{"formula": "orthorhombic ordered Ti3Ta0.5Nb0.5Si4", "sg": "Cmmm", "xc": "GGA-PBE", "DOS near E_F (about ±0.4 eV) [states/eV per atom]": 0.603, "energy relative to the composition-weighted average of Ti3TaSi4 and Ti3NbSi4 in their Pmmm forms [meV per atom]": -0.006}
{"formula": "monoclinic Pt3S2Se4", "sg": "C2/m", "xc": "LDA", "DOS near E_F (about ±0.4 eV) [states/eV per atom]": 0.184}
{"formula": "trigonal MoSiC2", "sg": "P3m1", "case": "substitutional aluminum on the silicon site (Al_Si) (site 2 of 2), 1 in 8", "xc": "revPBE", "DOS near E_F (about ±0.4 eV) [states/eV per atom]": 0.422}
{"formula": "hexagonal VWN2", "sg": "P-6m2", "case": "substitutional oxygen on the nitrogen site (O_N), 25% O", "xc": "GGA-PBE", "DOS near E_F (about ±0.4 eV) [states/eV per atom]": 0.389}
{"formula": "MoPt2-type WPt2", "xc": "r²SCAN", "DOS near E_F (about ±0.4 eV) [states/eV per atom]": 0.493}
{"formula": "tetragonal Si2CGe", "sg": "P-4m2", "case": "neutral carbon vacancy defect (Vac_C), 32-atom cell", "xc": "GGA-PBEsol", "DOS near E_F (about ±0.4 eV) [states/eV per atom]": 0.281}
{"formula": "monoclinic Al4HfZrC5", "sg": "Cm", "case": "substitutional tin on the aluminum site (Sn_Al) (site 2 of 4), 1 in 12", "xc": "RPBE", "DOS near E_F (about ±0.4 eV) [states/eV per atom]": 0.100}
{"formula": "rhombohedral TiCrC2", "sg": "R-3m", "xc": "WC", "DOS near E_F (about ±0.4 eV) [states/eV per atom]": 0.606}
{"formula": "tetragonal LiCoAs", "sg": "P4/nmm", "case": "neutral arsenic on the lithium site (As_Li), 24-atom cell", "xc": "WC", "DOS near E_F (about ±0.4 eV) [states/eV per atom]": 0.625, "spin polarization around the Fermi energy [%]": 4.46, "cell spin magnetic moment [Bohr magnetons]": 0.639, "maximum site-projected spin moment [Bohr magnetons]": 0.087}
{"formula": "TiSnSe4", "sg": "P-3m1", "case": "Sb substituting for Ti, 1 in 4", "xc": "PBE+D3(BJ)", "DOS near E_F (about ±0.4 eV) [states/eV per atom]": 0.239}
{"formula": "Bi2Se", "sg": "P-3m1", "xc": "PW91", "remark": "doubtful", "DOS near E_F (about ±0.4 eV) [states/eV per atom]": 0.438}
{"formula": "trigonal ordered ZrSe0.5Te1.5", "sg": "P3m1", "case": "neutral tellurium vacancy defect (Vac_Te) (site 1 of 3), 24-atom cell", "xc": "PBE+D3(BJ)", "DOS near E_F (about ±0.4 eV) [states/eV per atom]": 0.507}